Computed values

At the ωB97M-V//ωB97X-D3(BJ) level, gaseous RuCp(CO) (name: carbonyl(cyclopentadienyl)ruthenium) (remark: not checked against measurements) shows a vertical ionization energy of 6.59 eV, an adiabatic ionization energy of 6.39 eV, a vertical electron affinity of 0.83 eV, an adiabatic electron affinity of 1.09 eV and an anion vertical detachment energy of 1.31 eV.

According to r2SCAN+rVV10, the etch step (*Si)2(*SiH)Si(NH2) + H2O(g) + H2O(g) → (*Si)(*SiH)Si(NH2)(OH) + *SiH + H2O(g) (H2O breaking the Si-Si back bond, with a second H2O as the proton's relay) on slab of Si(100)-(2×1) with one NH2 and one H bonded to every dimer, NH2 lining one side of the row and H the other (1.18 nm² surface cell) has a Si-O distance at the transition state (a bond that the reaction forms) of 1.71 Å, a O-H distance at the transition state (a bond that the reaction forms) of 1.08 Å, a Si-H distance at the transition state (a bond that the reaction forms) of 1.96 Å, a O-H distance at the transition state (a bond that the reaction breaks, shorter of two) of 1.12 Å, a O-H distance at the transition state (a bond that the reaction breaks, longer of two) of 1.38 Å and a Si-Si distance at the transition state (a bond that the reaction breaks) of 3.45 Å.